Task: estimate the HSE06 with spin–orbit coupling result for the In-for-Ge substitution at plane 3, site 3 (2 Ge + 2 Si coordination) in a-Ti₀.₅₀(Si,Ge)0.50-on-Si₀.₅Ge₀.₅ contact sample 10.
Answer: energy of segregation from the bulk -0.67 eV and ΔSBH for electrons 0.296 eV

Task: estimate the r2SCAN (unrelaxed) result for an atom of boron inserted among 3 Ti, 3 Ge and 1 Si neighbours in a void of the amorphous Ti₀.₅₀(Si,Ge)0.50 contact film on Si₀.₅Ge₀.₅ (sample no. 3, site no. 3).
Answer: energy of segregation from the bulk -1.26 eV and ΔSBH for electrons -0.03 eV